Simulation summary

## Mg_Ru defect 2.1 Å below the Ru(0001) surface
BEEF-vdW on rescaled rev-vdW-DF2 geometries results
remark: the same calculation in rev-vdW-DF2 missed its lab check on pure metals
substitutional formation energy E_form (Mg supplied by solid magnesium, Ru removed to solid ruthenium): 0.43 eV
seg. energy (ref. like site at depth 4.2 Å, negative favors this site): -0.14 eV

## Al3Sc (scandium trialuminide) [Pm-3m], Ge on Sc's site at the superlattice intrinsic stacking fault on (111), with a shift of 1/3[-1-12]
PBEsol on r2SCAN geometries results
remark: not checked against measurements
E_seg at the site nearest the fault plane, negative for binding: -0.392 eV